DFT results

| crystal | symmetry | functional | result |
|---|---|---|---|
| L10 AuCu | - | PET-OMat-S (machine-learned potential) | lowest optical phonon at the zone centre (negative if imaginary) 147.2 cm⁻¹ |
| RbMoSO6 | P312 | r²SCAN | net moment 0.1 μB per atom |